HSE gives a defect pair of Sn-site Ta and Sn-site Zn in tetragonal rutile stannic oxide (charge +1, spin 1, about C1 symmetry, nucleus: Sn with 6 O at 2.02 to 2.21 Å, 3.69 Å from the atom with the most spin) (remark: the isotropic part lacks core polarization) an isotropic ¹¹⁹Sn hyperfine coupling a of 60.3 MHz and an axial ¹¹⁹Sn hyperfine coupling b (A∥ = a + 2b) of 3.09 MHz.